We ran r2SCAN meta-GGA on CuLuRuSc (P4/nmm) and found that its magnetic moment per atom is 0.00 Bohr magnetons per atom.

When NaNiO4Ti (P2_1/m) is calculated with r2SCAN meta-GGA, the magnetic moment per atom is 0.14 Bohr magnetons per atom.